Computed values

We ran B2GP-PLYP-D3(BJ)//ωB97X-D3(BJ) on the gas-phase dissociative ionization e⁻ + MoCp(allyl)(CO)2 → MoCp(CO)2 + allyl⁺ + 2 e⁻ (remark: not checked against measurements) and found that its thermochemical onset at 0 K is 11.67 eV.
We ran r²SCAN ΔSCF on HSE06 geometries on the mean line of the regular As atoms inside the In0.5Ga0.5As in a stack of pseudomorphic In0.5Ga0.5As on InP(001) (remark: one small model of the interface; the alloy is an ordered stand-in) and found that its ΔEB(As 3d) relative to AsH3(g) (solid from E_VBM of In0.5Ga0.5As, gas from E_vac) is -8.39 eV.
We ran B2GP-PLYP-D3(BJ)//ωB97X-D3(BJ) on the gas-phase dissociative electron attachment e⁻ + Ga(C5Me5)Me2 → Ga(C5Me5)Me + CH3⁻ (remark: not checked against measurements) and found that its thermochemical onset at 0 K is 3.07 eV.
When the gas-phase ligand exchange Rh(acac)3 + AlH3 → RhH(acac)2 + AlH2(acac) (acac: acetylacetonate) is calculated with transition-state theory with Eckart tunneling on ωB97M-V//ωB97X-D3(BJ) (remark: not checked against measurements), the common logarithm of the limiting high-pressure reaction probability per collision at 100 °C is -9.2, the common logarithm of the limiting high-pressure reaction probability per collision at 200 °C is -8.1, the common logarithm of the limiting high-pressure reaction probability per collision at 300 °C is -7.3 and the common logarithm of the limiting high-pressure reaction probability per collision at 400 °C is -6.7.